First-principles data

DFT-r2SCAN gives an O atom (bonded to 2 In, 1 Ga and 1 Zn; 3.53 Å from the defect) at an O vacancy holding one H (charge -1; as H on metal; the missing O was bonded to 1 In and 3 Zn; nearest metals In at 1.6 Å, In at 1.8 Å, Zn at 2.0 Å, Zn at 3.6 Å and In at 3.9 Å) in amorphous InGaZnO4 generated with a cooling rate of 270 K/ps (remark: such values missed their lab check; a learned potential made the glass; metals trap two of the electrons, and in HSE06 such forms are almost never as stable as charge +1; includes a lasting rearrangement of the glass) a ¹⁷O quadrupole coupling constant (C_Q) of -3.69 MHz and a quadrupole asymmetry parameter η of 0.40.